Calculated properties

At the DFT-r2SCAN level, Pt$_{3}$ZrSi$_{3}$Ge (space group Pm) (P = 12 GPa) shows a density of states within about 0.2 eV of the Fermi level of 0.357 states/eV per atom.

At the PET-OMat-S (machine-learned potential) level, AgAuPt$_{2}$ (space group P2/m) (under biaxial strain of +1.5% in the (001) plane, other dimensions fixed) shows an energy relative to the unstrained cell of 8.913 meV/atom and a mean in-plane stress, positive in tension of 5.579 GPa.

According to DFT-PBE, SnSiO4 (space group C2) (at 3 GPa) (remark: doubtful) has a hole mass (harmonic mean over directions) of 5.865 m_e.

At the PET-OMat-S (machine-learned potential) level, PbCdSSe (space group R3m) shows a volume of 30 Å³ per atom.